{"compound": "elementary step HCOOH* ⟶ COOH* + H* on a Ru(0001) surface precovered with 2,4-dimethylpentadienyl (C7H11) at 1.3 nm⁻²", "system": "1.59 nm² cell, dmpd: 2,4-dimethylpentadienyl", "method": "harmonic transition-state theory on r2SCAN+rVV10//rev-vdW-DF2", "remark": "the same calculation in rev-vdW-DF2 missed its lab check on clean surfaces' barriers; the saddle has no imaginary mode on a rigid slab; any barrier to entering the layer is left out", "log10 of the reaction probability per collision from the gas (300 °C, if the layer doesn't block it)": 0.0}
{"compound": "elementary step HCOOH* → CHOH* + O* on PF3-covered Rh(111) with 3.0 preadsorbed PF3 per nm²", "system": "slab cell with a surface area of 1.01 nm²", "method": "harmonic transition-state theory on RPBE//rev-vdW-DF2", "remark": "the barrier may be too high, as the path starts above the reactants' lowest state; any barrier to entering the layer is left out", "log10 of the reaction probability per collision from the gas (300 °C, if the layer doesn't block it)": -15.7}
{"compound": "NH3* decomposition to NH2* + H* over Mo(110) in the presence of coadsorbed ethylcyclopentadienyl (EtCp) at 2.3 nm⁻²", "system": "slab cell with a surface area of 1.75 nm²", "method": "harmonic transition-state theory on optB88-vdW//rev-vdW-DF2", "remark": "the same calculation in rev-vdW-DF2 missed its lab check on clean surfaces' barriers; any barrier to entering the layer is left out", "log10 of the reaction probability per collision from the gas (300 °C, if the layer doesn't block it)": -3.2}